Computed values

Within optB86b-vdW, PbSbO2I (I4mm) is found to have a density ρ of 7.58 g/cc.
Sr2GaSbO6 (I4/m) was studied in an optimally tuned hybrid (PBE-based), where its tuned short-range exact-exchange admixture equals 26.7 % and its spread of the Wannier function used for tuning equals 1.06 Å².